With GGA-PBEsol, we obtain for MgTiAu4(110) (P4/mmm, tetragonal) (t_film = 7.2 Å) a computed bandgap of 0.00 eV.
Calculations on RbAgO2(100) (C2/c, monoclinic) (t_film = 13.1 Å) with HISS yield a computed bandgap of 3.13 eV.
With HSE, we obtain for a (100) slab of Mn2ZrGe2 (film thickness ~8 Å, plane indexed on the ordered lattice, Ni replacing the outermost Mn atoms) a computed bandgap of 0.00 eV.
With GGA-PBEsol, we obtain for CsLiCu2Br4(010) (I222, orthorhombic) (t_film = 12.5 Å) a computed bandgap of 2.51 eV.
With GGA-PBEsol, we obtain for Ca3VN3(001) (Cmcm, orthorhombic) (t_film = 10.0 Å) a computed bandgap of 0.49 eV.
With HSE, we obtain for Li4IrO5(100) (I4/m, tetragonal) (t_film = 9.9 Å) a computed bandgap of 0.00 eV.
In experiments on bulk Au2Al (phase not stated), the band gap is 0 eV (metallic, no gap). With HSE, we obtain for MoSi2-type Au2Al(101) (t_film = 15.6 Å) a computed bandgap of 0.00 eV.
Calculations on Ga2ScIn3N6 (P1, triclinic) with HSE yield a computed bandgap of 2.00 eV.
Calculations on MgAg2GeO4 (I-4, tetragonal) with GGA-PBEsol yield a computed bandgap of 0.20 eV.
With r²SCAN, we obtain for a (100) film of LaSnO (about 10 Å thick (on the ordered crystal's own axes)) a computed bandgap of 0.00 eV.
Calculations on the (100) surface of AgPSe (Pnma) (6.1 Å film) with DFT-LDA yield a computed bandgap of 0.00 eV.
Calculations on PbSnSSe(010) (Cm, monoclinic) (t_film = 10.6 Å) with HSE yield a computed bandgap of 1.36 eV.
Calculations on the (010) surface of Au2GaSn2 (Cmc21) (19.4 Å film) with DFT-LDA yield a computed bandgap of 0.00 eV.
With r2SCAN+SOC, we obtain for WGeAs(010) (C2/m, monoclinic) (t_film = 9.8 Å) a computed bandgap of 0.00 eV.
Calculations on In2SnGeGa2Te6 (Amm2) with GGA-PBEsol yield a computed bandgap of 0.00 eV.
Calculations on the (110) surface of fluorite-type PtSn2 (Fm-3m) (6.8 Å film) with HSE yield a computed bandgap of 0.00 eV.
With HSE, we obtain for PdRhAg (P2/m, monoclinic) a computed bandgap of 0.00 eV.
With HSE, we obtain for V2Pd2C(10-11) (R-3m, rhombohedral) (t_film = 4.9 Å) a computed bandgap of 0.00 eV.
With HISS, we obtain for In2Ga3N3As2(010) (Cm, monoclinic) (t_film = 3.6 Å) a computed bandgap of 2.91 eV.
With HSE, we obtain for SrSc4Zn5(101) (P4/mmm, tetragonal) (t_film = 10.0 Å) a computed bandgap of 0.00 eV.
Calculations on the (100) surface of YFePdSi2 (I-4m2) (11.8 Å film) with HSE yield a computed bandgap of 0.00 eV.
With HSE, we obtain for the (100) surface of Zr2FeSi2 (P4/mbm) (9.2 Å film) a computed bandgap of 0.00 eV.
Calculations on Mo4Cr9 (R-3m, rhombohedral) with HSE yield a computed bandgap of 0.00 eV.
Calculations on Pt3CuAl2(110) (P4/mmm, tetragonal) (t_film = 6.0 Å) with HSE12s+SOC yield a computed bandgap of 0.00 eV.
Calculations on Sc2MoGa5(100) (I4mm, tetragonal) (t_film = 15.3 Å) with vdW-DF-C09 yield a computed bandgap of 0.00 eV.
Calculations on RbCuTe3(001) (C2/c, monoclinic) (t_film = 11.5 Å) with GGA-PBEsol yield a computed bandgap of 0.00 eV.
Calculations on AlInB4N2Sb4 (Cm, monoclinic) with vdW-DF3-opt1 yield a computed bandgap of 0.00 eV.
Calculations on rock-salt HgPo with PBEsol+SOC yield a computed bandgap of 0.00 eV.
With r²SCAN, we obtain for Ti2NbMn3 (P4/mmm, tetragonal) a computed bandgap of 0.00 eV.
With HSE, we obtain for KAu2AsO4 (I-42m, tetragonal) a computed bandgap of 0.00 eV.
Calculations on K6O2Se(11-20) (P-31m, trigonal) (t_film = 6.9 Å) with HSE yield a computed bandgap of 1.69 eV.
With HSE12, we obtain for the (11-20) surface of Ta2V2CN3 (P3m1) (7.8 Å film) a computed bandgap of 0.00 eV.